a substrate-free Hf0.5Zr0.5O2 film with a thickness of 6 cation layers, cut parallel to the (001) plane of the polar Pca21 crystal (alternating hafnium and zirconium planes, polar c axis, 1 HCl taken up for every 26 Å² of each face, faces designated by the polarization as cut) was studied in r²SCAN+rVV10 (remark: not checked against measurements; the film left that phase as it relaxed, and what it became depends on the search; sensitive to the arrangement of H), where its vacuum level at the polarization's positive face minus that at its negative face equals 0.41 eV.